one tantalum atom on an unsupported 1T-phase PtSe₂ monolayer with one selenium vacancy on the upper side by RPBE on r2SCAN+rVV10 geometries (remark: not checked against measurements; may not be converged; from below, a trap on the path costs more to leave; assumes that the spin changes freely) -> crossing barrier from the upper face to the lower face, with the landed adatom as initial state 2.68 eV, bottom-to-top penetration barrier (Eb) from the as-landed adsorbed state 0.08 eV
amorphous WO₃ with 4.1 OH/nm² (model of the native oxide on W), reaction O-H* + MoCl5 → O-MoCl4* + HCl at a full inhibitor layer of butylphosphonic acid (bound by BuPO3H2 + OH* → PC4H10O3* + H2O; 1.4 per nm²), less one molecule per cell,, 10 Pa gas pressure, 1.46 nm² cell by transition-state theory on HSE06-D3(BJ)//r2SCAN+rVV10 (remark: not checked against measurements; one patch of a glass that a learned potential made; with estimated vibrations) -> log10 of the net turnover frequency in s⁻¹ at 250 °C, neglecting competing reactions 3.6, log10 of the net turnover frequency in s⁻¹ at 400 °C, neglecting competing reactions 2.7, log10 of the net turnover frequency in s⁻¹ at 550 °C, neglecting competing reactions 2.1
a-InGaZnO₄ (low density, 5.53 g/cc), O atom (bonded to 2 In, 1 Ga and 1 Zn; 2.99 Å from the defect) at an O vacancy holding one H (charge -1; as H on metal; the missing O was bonded to 1 In, 1 Ga and 1 Zn; nearest metals Ga at 1.8 Å, Zn at 1.9 Å, In at 2.6 Å, Ga at 2.8 Å and Ga at 3.4 Å) by LAK on r2SCAN geometries (remark: such values missed their lab check; a learned potential made the glass; metals trap two of the electrons, and in HSE06 such forms are almost never as stable as charge +1) -> C_Q (e²qQ/h) of ¹⁷O -2.07 MHz
reactant complex of the gas-phase abstraction Ru(acac)2(CO)2 + H → Ru(CH3C(O)CHC(CH2)O)(acac)(CO)2 + H2, doublet; acac: acetylacetonate by PBE0-D3(BJ)//ωB97X-D3(BJ) (remark: not checked against measurements) -> H_rel (298 K, separated reactants as zero) -1.3 kJ mol⁻¹
(101) surface of α-cristobalite SiO₂ with a single-silanol density of 4.9 nm⁻², etch step (*O)3Si(OH) + H2O(g) + NH3(g) → (*O)2Si(OH)2 + *OH + NH3(g) (H2O breaking the Si-O back bond, with NH3 as the proton's relay), cell area 1.63 nm² by HSE06-D3(BJ)//r2SCAN+rVV10 (remark: not checked against measurements; a better way to the gas may need less) -> energy required to desorb the volatile reaction product 0.67 eV
Si₂N₂O (amorphous), reaction Si-N + HF → Si-F + H-N of one molecule with one Si-N bond, at one 1.75 Å bond picked as typical, with the attacked Si bonded to 2 O and 2 N, and the leaving N to 3 Si at angles of 131° and 132° to the bond, with the molecule beside it, before it reacts by r2SCAN+rVV10 (remark: a learned potential made the glass) -> Si···N separation of the attacked centre and the leaving atom 1.75 Å, distance between the attacked Si and the F of the molecule 3.28 Å, distance between the attacking molecule's fluorine and the transferring hydrogen 0.95 Å, N(leaving)–H(transferred) distance 2.87 Å
wurtzite-type AlN with indium substituted on 33.3% of the cation sites, (0001) film, εxx = εyy = -2%, single SQS cell (Al₃₂In₁₆N₄₈) by DFT-LDA (remark: the same calculation in r2SCAN+rVV10 missed its lab check) -> electromechanical coupling coefficient k_t² 3.1 %
amorphous Ga2O3, Ga atom (bonded to 5 O; to 4 O without the defect; 2.93 Å from the defect) at interstitial H (charge -1; as a hydroxyl; nearest metals Ga at 2.3 Å, Ga at 2.5 Å, Ga at 2.6 Å, Ga at 2.9 Å and Ga at 3.2 Å) by LAK on r2SCAN geometries (remark: such values missed their lab check; a learned potential made the glass; metals trap two of the electrons, and in HSE06 such forms are almost never as stable as charge +1; includes a lasting rearrangement of the glass) -> quadrupole interaction constant C_Q of the ⁷¹Ga nucleus 11.7 MHz
pristine Mo(110), C atom (bonded to 2 H and C, and to 2 Mo of the surface) of intact adsorbed C2H4, coverage 0.89 × 10¹⁴ cm⁻² by r2SCAN ΔSCF on r2SCAN+rVV10 geometries (remark: at best metastable, as a reacted form is lower) -> C 1s BE (vs. EF, one-point calibration to experiment) 283.95 eV
gaseous AsN, name: arsenic mononitride by PBE0-D3(BJ)//ωB97X-D3(BJ) -> vertical ionisation energy (VIE) 11.16 eV, adiabatic ionization potential 11.19 eV
gas-phase dissociative electron attachment e⁻ + CH2(SiMe3)2 → (CH3)2SiCH2Si(CH3)3⁻ + CH3, parent molecule: bis(trimethylsilyl)methane by r2SCAN-D4//ωB97X-D3(BJ) (remark: not checked against measurements) -> reaction threshold energy from thermochemistry at 0 K 2.74 eV
3C-SiC (F-43m), Cr on Si's site, in its lowest form at each charge by HSE06 hybrid DFT (remark: not checked against measurements) -> change in defect formation energy at -1.5% volumetric strain under hydrostatic deformation, charge state 0 62 meV, change in defect formation energy at +1.5% volumetric strain under hydrostatic deformation, charge state 0 -61 meV, E_f(ε) − E_f(0) for charge state q = 0, biaxial strain ε = -2% in the (001) plane, most favorable orientation 94 meV, E_f(ε) − E_f(0) for charge state q = 0, biaxial strain ε = +2% in the (001) plane, most favorable orientation -121 meV, change in defect formation energy at -1% strain under uniaxial stress along [110] for charge state 0, most favorable orientation 26 meV, change in defect formation energy at +1% strain under uniaxial stress along [110] for charge state 0, most favorable orientation -31 meV
gas-phase dissociative electron attachment e⁻ + GaH2(NHMe) → GaH2 + NHMe⁻ by ωB97M-V//ωB97X-D3(BJ) (remark: not checked against measurements) -> reaction threshold energy from thermochemistry at 0 K 3.27 eV
Ge on Sn's site in free-standing monolayer SnO by HSE06 hybrid DFT (remark: one charge is never the lowest in HSE06 (negative U); such values missed their lab check) -> E(+/0) - E_VBM 0.44 eV, E_CBM - E(+/0) 3.55 eV, position of the +1/0 defect transition level relative to E_vac -5.66 eV
the second intermediate in the aqueous cleavage of the Ge-Si bond of Ge(OH)3-SiH3 (a cluster model of SiGe) by HF, 3 further explicit waters, etchant at 1 mol/L, associative path; at this point: with the bond broken and a new group on the center by ωB97M-V/SMD//B3LYP-D4 -> IAO charge on the central Ge atom 1.84 e, IAO charge q(Si) of the leaving atom -0.21 e, new-bond Ge–F Wiberg index 0.63
the gas-phase ion-pair formation e⁻ + GeMe(CF3) → GeMe⁺ + CF3⁻ + e⁻ by ωB97M-V//ωB97X-D3(BJ) (remark: not checked against measurements) -> reaction threshold energy from thermochemistry at 0 K 7.92 eV